DFT results

| Formula | Symmetry | Theory | Result |
|---|---|---|---|
| LiNdTiO4 | No. 129 | r2SCAN meta-GGA | u_rms,∥c(Li, 298 K) 0.135 Å; r.m.s. amplitude of thermal vibration of Li transverse to the c-axis at T = 298 K 0.101 Å; u_rms,∥c(Nd, 298 K) 0.066 Å; r.m.s. amplitude of thermal vibration of Nd transverse to the c-axis at T = 298 K 0.071 Å; u_rms,∥c(Ti, 298 K) 0.074 Å; r.m.s. amplitude of thermal vibration of Ti transverse to the c-axis at T = 298 K 0.058 Å |
| MnIn2AlS6 | No. 15 | r2SCAN meta-GGA | u_rms(Mn) along a at 298 K 0.106 Å; RMS atomic displacement (Mn, b axis, 298 K) 0.085 Å; u_rms,∥c(Mn, 298 K) 0.103 Å; u_rms(In) along a at 298 K 0.107 Å; RMS atomic displacement (In, b axis, 298 K) 0.103 Å; u_rms,∥c(In, 298 K) 0.101 Å |
| Ag3TaSe2S2 | No. 35 | r2SCAN+rVV10 | u_rms(Ag) along a at 298 K 0.190 Å; RMS atomic displacement (Ag, b axis, 298 K) 0.191 Å; u_rms,∥c(Ag, 298 K) 0.192 Å; u_rms(Ta) along a at 298 K 0.113 Å; RMS atomic displacement (Ta, b axis, 298 K) 0.110 Å; u_rms,∥c(Ta, 298 K) 0.113 Å |
| Cu6TaNbTe8 | P-4m2 | r2SCAN+rVV10 | u_rms,∥c(Te, 298 K) 0.101 Å; r.m.s. amplitude of thermal vibration of Te transverse to the c-axis at T = 298 K 0.101 Å |
| Cs2NaLi2I5 | No. 12 | r2SCAN+rVV10 | u_rms(Li) along a at 298 K 0.189 Å; RMS atomic displacement (Li, b axis, 298 K) 0.181 Å; u_rms,∥c(Li, 298 K) 0.185 Å; u_rms(I) along a at 298 K 0.177 Å; RMS atomic displacement (I, b axis, 298 K) 0.174 Å; u_rms,∥c(I, 298 K) 0.172 Å |
| La2Rh3Sn5 | Ibam | r2SCAN meta-GGA | u_rms(La) along a at 298 K 0.093 Å; RMS atomic displacement (La, b axis, 298 K) 0.088 Å; u_rms,∥c(La, 298 K) 0.098 Å; u_rms(Rh) along a at 298 K 0.088 Å; RMS atomic displacement (Rh, b axis, 298 K) 0.086 Å; u_rms,∥c(Rh, 298 K) 0.097 Å |
| Ti2Ni2Sn | No. 136 | r2SCAN meta-GGA | u_rms,∥c(Ti, 298 K) 0.072 Å; r.m.s. amplitude of thermal vibration of Ti transverse to the c-axis at T = 298 K 0.074 Å; u_rms,∥c(Ni, 298 K) 0.077 Å; r.m.s. amplitude of thermal vibration of Ni transverse to the c-axis at T = 298 K 0.069 Å; u_rms,∥c(Sn, 298 K) 0.074 Å; r.m.s. amplitude of thermal vibration of Sn transverse to the c-axis at T = 298 K 0.066 Å |
| Ca6Cu2Sn7 | No. 12 | r2SCAN meta-GGA | u_rms(Ca) along a at 298 K 0.106 Å; RMS atomic displacement (Ca, b axis, 298 K) 0.106 Å; u_rms,∥c(Ca, 298 K) 0.110 Å; u_rms(Cu) along a at 298 K 0.117 Å; RMS atomic displacement (Cu, b axis, 298 K) 0.118 Å; u_rms,∥c(Cu, 298 K) 0.104 Å |
| La3BiO3 | C2/m | r2SCAN meta-GGA | u_rms(O) along a at 298 K 0.106 Å; RMS atomic displacement (O, b axis, 298 K) 0.090 Å; u_rms,∥c(O, 298 K) 0.106 Å |
| MnPtSe4 | C2/m | r2SCAN+rVV10 | u_rms(Mn) along a at 298 K 0.113 Å; RMS atomic displacement (Mn, b axis, 298 K) 0.088 Å; u_rms,∥c(Mn, 298 K) 0.089 Å; u_rms(Pt) along a at 298 K 0.100 Å; RMS atomic displacement (Pt, b axis, 298 K) 0.069 Å; u_rms,∥c(Pt, 298 K) 0.076 Å |
| Ga2Al2GeO8 | No. 12 | r2SCAN meta-GGA | u_rms(Ga) along a at 298 K 0.065 Å; RMS atomic displacement (Ga, b axis, 298 K) 0.052 Å; u_rms,∥c(Ga, 298 K) 0.064 Å; u_rms(Al) along a at 298 K 0.061 Å; RMS atomic displacement (Al, b axis, 298 K) 0.056 Å; u_rms,∥c(Al, 298 K) 0.059 Å |
| Pb4Cu(SO4)2(OH)6 | P-1 | r2SCAN meta-GGA | u_rms(O) along a at 298 K 0.144 Å; RMS atomic displacement (O, b axis, 298 K) 0.134 Å; u_rms,∥c(O, 298 K) 0.130 Å |
| ErRhSi | Pnma | r2SCAN meta-GGA | u_rms(Si) along a at 298 K 0.071 Å; RMS atomic displacement (Si, b axis, 298 K) 0.069 Å; u_rms,∥c(Si, 298 K) 0.086 Å |
| RbAuI3 | No. 12 | r2SCAN+rVV10 | u_rms(I) along a at 298 K 0.184 Å; RMS atomic displacement (I, b axis, 298 K) 0.190 Å; u_rms,∥c(I, 298 K) 0.195 Å |
| SrCaMgP2 | No. 36 | r2SCAN+rVV10 | u_rms(Mg) along a at 298 K 0.086 Å; RMS atomic displacement (Mg, b axis, 298 K) 0.093 Å; u_rms,∥c(Mg, 298 K) 0.107 Å; u_rms(P) along a at 298 K 0.082 Å; RMS atomic displacement (P, b axis, 298 K) 0.089 Å; u_rms,∥c(P, 298 K) 0.105 Å |
| Sr2Mn2O5 | Pbam | r2SCAN+U | u_rms(O) along a at 298 K 0.088 Å; RMS atomic displacement (O, b axis, 298 K) 0.088 Å; u_rms,∥c(O, 298 K) 0.076 Å |
| ZnAlF5·2H2O | No. 74 | r2SCAN meta-GGA | u_rms(O) along a at 298 K 0.111 Å; RMS atomic displacement (O, b axis, 298 K) 0.227 Å; u_rms,∥c(O, 298 K) 0.113 Å; u_rms(H) along a at 298 K 0.147 Å; RMS atomic displacement (H, b axis, 298 K) 0.224 Å; u_rms,∥c(H, 298 K) 0.170 Å |
| Zr3Ge | No. 86 | r2SCAN meta-GGA | u_rms,∥c(Zr, 298 K) 0.080 Å; r.m.s. amplitude of thermal vibration of Zr transverse to the c-axis at T = 298 K 0.075 Å; u_rms,∥c(Ge, 298 K) 0.072 Å; r.m.s. amplitude of thermal vibration of Ge transverse to the c-axis at T = 298 K 0.073 Å |
| Hg3ZrS2Cl6 | No. 14 | r2SCAN+rVV10 | u_rms(Hg) along a at 298 K 0.190 Å; RMS atomic displacement (Hg, b axis, 298 K) 0.135 Å; u_rms,∥c(Hg, 298 K) 0.139 Å; u_rms(Zr) along a at 298 K 0.109 Å; RMS atomic displacement (Zr, b axis, 298 K) 0.129 Å; u_rms,∥c(Zr, 298 K) 0.120 Å |
| Fe2(C2O4)(HPO4)2·2H2O | P-1 | r2SCAN+U+rVV10 | u_rms(Fe) along a at 298 K 0.091 Å; RMS atomic displacement (Fe, b axis, 298 K) 0.089 Å; u_rms,∥c(Fe, 298 K) 0.088 Å; u_rms(H) along a at 298 K 0.169 Å; RMS atomic displacement (H, b axis, 298 K) 0.164 Å; u_rms,∥c(H, 298 K) 0.172 Å |
| CaFe2O4-type BaHo2O4 | - | r2SCAN meta-GGA | u_rms(Ba) along a at 298 K 0.075 Å; RMS atomic displacement (Ba, b axis, 298 K) 0.075 Å; u_rms,∥c(Ba, 298 K) 0.083 Å; u_rms(Ho) along a at 298 K 0.067 Å; RMS atomic displacement (Ho, b axis, 298 K) 0.061 Å; u_rms,∥c(Ho, 298 K) 0.065 Å |
| CoMn5O12 | No. 12 | r2SCAN+U+rVV10 | u_rms(Co) along a at 298 K 0.053 Å; RMS atomic displacement (Co, b axis, 298 K) 0.053 Å; u_rms,∥c(Co, 298 K) 0.085 Å; u_rms(Mn) along a at 298 K 0.053 Å; RMS atomic displacement (Mn, b axis, 298 K) 0.053 Å; u_rms,∥c(Mn, 298 K) 0.087 Å |
| AgZn2AlTe4 | No. 121 | r2SCAN+rVV10 | u_rms,∥c(Te, 298 K) 0.113 Å; r.m.s. amplitude of thermal vibration of Te transverse to the c-axis at T = 298 K 0.111 Å |
| Ge8Se7S | No. 2 | r2SCAN+rVV10 | u_rms(S) along a at 298 K 0.110 Å; RMS atomic displacement (S, b axis, 298 K) 0.110 Å; u_rms,∥c(S, 298 K) 0.121 Å |